Computed values

r2SCAN+rVV10//rev-vdW-DF2 run on atomic Cl adsorbed on Si-terminated MnP-type RhSi(011) (axes b < a < c) precovered with 7.6 Cl per nm², A = 1.58 nm² (remark: the same calculation in rev-vdW-DF2 missed its lab check on clean surfaces) finished: surface binding energy of the adsorbate, E_b (negative if bound) = -2.64 eV, E_ads − E_ads(clean surface), positive if weaker = 1.09 eV
HSE06 run on cubic Y₂O₃, vacancy on the Y sublattice, Y site in a shell of 6 O, mean radius 2.28 Å, charge states -1 and -2 with net moments of 0 μB and 1 μB respectively, the -2 state being metastable (remark: one charge is never the lowest (negative U)) finished: (2-/1-) thermodynamic transition level above the valence band edge = 1.92 eV, (2-/1-) thermodynamic transition level below the conduction band edge = 3.74 eV
binary-encounter-Bethe (BEB) theory on G0W0 levels//ωB97X-D3(BJ) run on gaseous GaMe2(SMe), name: (methanethiolato)dimethylgallium (remark: not checked against measurements) finished: electron impact energy at maximum σ_ion = 68 eV
PBEsol run on Co [Fm3̄m], silver impurity atom on the (111) facet, silver adatom in a threefold fcc hollow of the terrace, coverage of one atom per 7.3 Å of step, on unreconstructed vicinal (332) with terraces of width 11.3 Å and close-packed B steps exposing triangular microfacets finished: vertical distance above the unrelaxed terrace plane = 2.08 angstrom, shortest Ag-Co interatomic distance = 2.56 angstrom
r2SCAN with semicore states run on amorphous-phase In₂O₃, O atom (bonded to 4 In at 2.09 to 2.39 Å), non-defective cell, melt-quench realization 5 (remark: such values missed their lab check; a learned potential made the glass) finished: nuclear quadrupole coupling constant C_Q of ¹⁷O = 3.70 MHz
PBEsol run on wurtzite BeO [P6₃mc], Zn hopping between interstitial positions, path: the lowest for long-range travel within one plane, charge +2 (remark: not checked against measurements) finished: lowest principal value of the elastic dipole difference, saddle point minus orientation-averaged ground state (positive = expansive) = -0.8 eV, intermediate principal component of the activation elastic dipole, saddle point minus orientation-averaged ground state (positive if it expands the crystal) = 0.7 eV, ΔP_max, largest principal elastic dipole of the transition state after subtracting the orientation-averaged ground-state dipole (positive for dilatation of the crystal) = 3.8 eV
DD-PBE0 on HSE06 geometries run on 4H-SiC, Ru interstitial, 4H polytype, charge +1, spin 1/2, about Cs symmetry, nucleus: C with 4 Si at 1.84 to 2.02 Å and 1 Ru at 2.21 Å, 2.21 Å from the atom with the most spin finished: A_iso(¹³C) = 12.9 MHz, axial component b of the carbon-13 hyperfine tensor (A∥ = a + 2b) = 3.12 MHz, Voronoi atomic spin population ρ = 0.031 electrons
HSE06 on r2SCAN+rVV10 geometries run on a free-standing (100) film of 6 cation layers cut from cubic (Fm-3m) ZrO2, with 1 H2O taken up on each face per 26 Å² cell (remark: not checked against measurements; the film left that phase as it relaxed, and what it became depends on the search; sensitive to the arrangement of H; the k-mesh can miss a band edge) finished: average ionization potential of the two surfaces = 7.57 eV, mean of the top- and bottom-surface EAs = 2.20 eV, calculated VBM–CBM gap (counting any surface states) = 5.38 eV